Computed values

RPBE ΔSCF on r2SCAN+rVV10 geometries gives an Al atom (in C2H6Al; bonded to 2 C, and to 4 Cu of the surface) of the adsorbed product of the step AlMe3 → AlMe2* + Me* on uncovered (100) face of copper (adsorbate coverage of 0.99 per nm²) (remark: not checked against measurements; the product may have lower forms) a core-level Al 2p3/2 binding-energy shift (relative to Al bonded to 3 C in gaseous AlMe3, after adding the adsorbate-free surface's work function) of -2.51 eV.
r2SCAN on r2SCAN+rVV10 geometries predicts that reacted AlEt3 (split into C4H10AlF (with F from the slab, on F) and C2H5 (on Si)) on β-Si3N4(0001) with 6.0 F and 6.0 NH per nm² (coverage 0.67 per nm²) (remark: other products may be lower) has an adsorbate-induced VL shift vs. the surface before adsorption of 0.02 eV.
RPBE//rev-vdW-DF2 gives formation of Ni(CH2CHCH2)* and CH3CHCH2* from Ni(CH2CHCH2)2* and H* on Ni-terminated δ-Ni2Si(100), axes chosen so that b < a < c (remark: the barrier may be far too high, as the path may not begin at the reactant's lowest pose) an activation energy relative to the separately adsorbed reactants of 0.84 eV.
DD-PBE0 on HSE06 geometries gives Cd_Ga in GaN (gallium nitride) (charge 0, spin 1/2, about Cs symmetry, nucleus: Ga with 4 N at 1.92 to 1.96 Å, 5.17 Å from the atom with the most spin, mean of 2 alike) (remark: the isotropic part lacks core polarization) an A_iso(⁶⁹Ga) of -15.7 MHz and a ⁶⁹Ga anisotropic hyperfine parameter b (A∥ = a + 2b) of 2.45 MHz.
PBEsol gives Ni migration by the interstitial mechanism in wurtzite ZnO in P63mc (path: the lowest for long-range travel within one plane, charge +2) (remark: a rival form or path lies close; a doubtful electronic state; not checked against measurements) a migration volume (positive if pressure raises the barrier) of 5.2 Å³.
HSE06 ΔSCF on r2SCAN+rVV10 geometries predicts that a C atom (in C4H12N2Si; bonded to 3 H and N; C-N 1.49 Å; one of 3 alike) of reacted SiH(NMe2)3 (split into C4H12N2Si (on Ga and O), H (on Ga) and C2H6N (on Ga)) on bare β-Ga2O3(010) (coverage 0.73 per nm²) (remark: not checked against measurements; the surface is metastable, as it has a lower form; other products may be lower) has a shift in carbon 1s binding energy from that of carbon bonded to 3 H and N in tris(dimethylamino)silane vapour of 0.29 eV.
r2SCAN+rVV10 predicts that an isolated Ar atom on free-standing pristine single-layer 1H-WSe2 (at its minimum within the opening) (remark: bonds of the sheet break open; new bonds form within the sheet) has a μ_anti,max (PAW sphere) of 0.40 μ_B and a largest absolute atomic moment inside the PAW augmentation sphere of 0.40 μ_B.
DD-PBE0 on HSE06 geometries gives Zr_Ga in GaP (gallium phosphide) (charge -1, spin 1, about Td symmetry, nucleus: Ga with 4 P at 2.33 to 2.37 Å, 3.91 Å from the atom with the most spin, mean of 12 alike) (remark: a mean over unlike nuclei or directions; the isotropic part lacks core polarization) an A_iso(⁶⁹Ga) of 121 MHz and a ⁶⁹Ga anisotropic hyperfine parameter b (A∥ = a + 2b) of 1.70 MHz.
HISS predicts that Ga-site W near the a-Al2O3/a-InGaZnO4 interface (interface 2, depth 0.6 Å into a-InGaZnO4, 5 oxygen neighbors) (remark: one site in one model; one charge is only metastable; the glass itself may hold the carrier; not converged with the cell's size) has a thermodynamic charge-state transition energy (+1/0) measured from the valence band top of amorphous InGaZnO4 of 3.70 eV.
RPBE on rescaled r2SCAN geometries gives S bound to the Si vacancy in orthorhombic ZrSi2 (zirconium silicide) in Cmcm, orthorhombic (lowest-energy Si site, S coordinated by 8 Si and 4 Zr, vacancy formation energy included, S referenced to S2 gas and Si to the pure element) (remark: not checked against measurements) a heat of solution without zero-point correction of 0.15 eV and an E_sol incl. r2SCAN ZPE of 0.17 eV.
PBE0-D3(BJ)/SMD//B3LYP-D4 predicts that the aqueous-phase hydrolysis of the Ge-O linkage by H3O⁺ in the Ge(OH)3-OGe(OH)3 cluster representing GeO2 (1 additional explicit water molecule(s), etchant 1 mol/L, associative pathway) (remark: this method missed its lab check; with so few waters the separated reactants lie too high, so the etchant seems too reactive) has a Gibbs free energy of the product complex relative to the separated reactants at 25 °C of 21.3 kJ/mol.
HISS + one-dimensional multiphonon theory with HSE06 coupling gives a vacancy of As in zinc-blende AlAs in F-43m (net spin 0 μB at charge +1 and 1 μB at charge 0) (remark: one charge is never the lowest (negative U); the carrier changes its orbital on the way; from an extrapolated curve; such values missed their lab check badly, and real capture can be far faster) a direct nonradiative multiphonon hole capture cross section at T = 300 K, initial charge state 0 of 1.9e-21 cm².
rev-vdW-DF2 predicts that the band of the Si-O stretch of OH bonded to Si (mixed with the bend of OH bonded to Si; motion of the slab's own bonds; the lower in wavenumber of 2 such; 2 modes per cell) at the reacting site before the step O-SiMe3* + SiH2(NEt2)2 → O-SiH2(NEt2)* + SiMe3(NEt2) (earlier: SiMe3(NMe2) binds at O-H and loses NMe2 as HNMe2) on α-cristobalite SiO2(101) with a single-silanol density of 4.9 nm⁻² (computational cell 1.6 nm² in area) (remark: not checked against measurements) has an IIR per cell (E ⊥ surface) of 180 km/mol.
RPBE at r2SCAN's lattice predicts that N_O in sinoite (Si2N2O) (charge +1, Cs symmetry, atom: the defect's N, with 2 Si as neighbours) has a highest local vibrational mode (LVM) frequency with only this atom allowed to move of 953 cm-1.
G0W0@ωB97X-D3(BJ)//ωB97X-D3(BJ) predicts that gaseous CH2I2 (name: diiodomethane) has an EB of occupied level 7 (numbered from the HOMO, degenerate levels grouped) of 16.1 eV and an EB of occupied level 8 (numbered from the HOMO, degenerate levels grouped) of 20.0 eV.
r2SCAN on r2SCAN+rVV10 geometries gives a surface Co atom (bonded to 9 Co, and to Br of the adsorbate; level with the adsorbate-free surface's top heavy atom; one of 6 alike) beside intact adsorbed HfBr4 on uncovered (0001) face of cobalt (adsorbate coverage of 1.19 per nm²) a Bader charge on Co in the ground state of 0.06 e, a final-state partial charge on Co from Bader analysis, including the charge of the core hole of -0.05 e, a ground-state spin moment on the cobalt atom of 1.83 μ_B and a Co local spin moment in the core-ionized state of 0.51 μ_B.